[DFT (PBEsol)] NiSi in Pnma, orthorhombic, randomly distributed Ag_Ni substitutional defects, c = 12.0/100 per lattice site, or 24% relative to Ni sites only: typical spacing from one silver atom to the closest other silver atom = 2.78 Å, typical nearest-neighbor distance from Ag to Ni = 2.71 Å, typical nearest-neighbor distance from Ag to Si = 2.45 Å, typical spacing from one nickel atom to the closest other nickel atom = 2.68 Å, typical nearest-neighbor distance from Ni to Si = 2.28 Å, typical spacing from one silicon atom to the closest other silicon atom = 2.60 Å